When Zr on Ta's site in lambda-Ta2O5 (Pbam) is calculated with derived from HSE06, and from the study of a defect (r2SCAN, against HSE06's band edges, with one trapped carrier's self-interaction removed), the impurity acceptor level depth, measured from the closest band edge is 0.30 eV.

When Na on Cd's site in Cd2ZnSe3 (Pnma) is calculated with derived from HSE06, and from the study of a defect (r2SCAN+rVV10, against HSE06's band edges, with one trapped carrier's self-interaction removed), the impurity acceptor level depth, measured from the closest band edge is 0.32 eV.

We ran derived from HSE06, and from the study of a defect (r2SCAN, against HSE06's band edges, with one trapped carrier's self-interaction removed) on Be(Al) in AlCsO4RbTl (I-4) and found that its impurity acceptor level depth, measured from the closest band edge is 1.54 eV.

When Sb on Te's site in Cs2CuNbOTe3 (P21/c) is calculated with derived from HSE06, and from the study of a defect (r2SCAN, against HSE06's band edges, with one trapped carrier's self-interaction removed), the impurity acceptor level depth, measured from the closest band edge is 0.85 eV.

We ran derived from HSE06, and from the study of a defect (r2SCAN+rVV10, against HSE06's band edges, with one trapped carrier's self-interaction removed) on In(Sn) in magnesium hafnium tin iodide (Mg3HfSn4I18) (P3) and found that its impurity acceptor level depth, measured from the closest band edge is 1.22 eV.

When Na(Cd) in Cd3O9PbSi2 (P2_1/c) is calculated with derived from HSE06, and from the study of a defect (r2SCAN, against HSE06's band edges, with one trapped carrier's self-interaction removed), the impurity acceptor level depth, measured from the closest band edge is 1.13 eV.

We ran derived from HSE06, and from the study of a defect (r2SCAN, against HSE06's band edges, with one trapped carrier's self-interaction removed) on Ca(La) in strontium lanthanum oxide (SrLa2O4) (Pnma) and found that its impurity acceptor level depth, measured from the closest band edge is 0.80 eV.

We ran derived from HSE06, and from the study of a defect (r2SCAN, against HSE06's band edges) on Li(Zn) in GeO6PbZn2 (R3) and found that its impurity acceptor level depth, measured from the closest band edge is 1.01 eV.